Crystal  Case  Method  Remark  Result
amorphous SiO2 with 4.1 OH/nm²  reaction O-[C3H9Si]* + Hf(NEtMe)4 → O-Hf(NEtMe)3* + [C3H9Si]NEtMe (Hf(NEtMe)4 = tetrakis(ethylmethylamido)hafnium) at a full inhibitor layer of (dimethylamino)trimethylsilane (bound by SiMe3(NMe2) + H* → SiC3H9* + C2H7N; 2.8 per nm²), 1.45 nm² cell  HSE06-D3(BJ)//r²SCAN+rVV10  not checked against measurements; a higher saddle may lie on the way; from a constrained structure, not a true saddle; one patch of a glass that a learned potential made; the slab has a lower form  ETS relative to the separated reactants 2.03 eV; activation energy Ea referenced to the adsorbed state 2.80 eV
1L MoS2 covered by amorphous HfO2  O atom (bonded to 5 Hf at 2.13 to 2.79 Å; 2.3 Å from the defect's centre; 6.1 Å into the amorphous HfO2 from the interface) at an O vacancy (charge +2; 6.1 Å into the amorphous HfO2 from the interface) in a stack  HSE06 ΔSCF on HSE06+D3(BJ) geometries  atoms' shifts narrowly missed their lab check; one small model of the interface; includes a wider rearrangement of the stack  O 1s core-level shift with respect to the mean binding energy in the interior of a-HfO2 without the defect 0.49 eV